- Al1 Ba3 Ge1 La1 O8 (Pc, No. 7), temperature: 300: r²SCAN r2SCAN phonon thermal conductivity κph in the direction of best heat conduction at 300 K 1.46 W/m-K, isotropic average of the lattice thermal conductivity tensor at 300 K without isotopic disorder (phonon Boltzmann equation, r2SCAN meta-GGA) 1.34 W/m-K, four-phonon contribution to the total scattering rate of heat-carrying phonons at 300 K (BTE, r2SCAN) 9.9 %, phonon MFP at 50% of cumulative κL at 300 K from the Boltzmann transport equation with r2SCAN 21.0 nm, κ_lat along the a axis at 300 K from the phonon Boltzmann equation in r2SCAN 1.25 W/m-K, lattice thermal cond. κ_latt ∥ b (T = 300 K, r2SCAN, Boltzmann eq.) 1.46 W/m-K
- Al1 N8 Si2 Ti4 (R3m, No. 160): GGA-PBEsol ρ_calc 4.34 g cm⁻³, decomposition energy ΔEd (compound minus competing phases) 72 meV/atom, total DOS at the Fermi energy 0.21 per eV per atom